Simulation summary

Compound & Space group & Theory & Result \\
\hline
MoN$_2$Y & P2/c & DFT-HSE06 & calculated least direct gap 1.29 eV \\
CdSb$_4$Se$_7$ & P$\bar{3}$m1 & r²SCAN+rVV10 & formation energy -0.3 eV/atom \\
Mg$_2$Rh$_3$Si & Cmmm & DFT-r2SCAN & bulk modulus 161 GPa \\
AlLiS$_2$ & Pna2$_1$ & DFT-HSE06 & calculated band gap 5.3 eV \\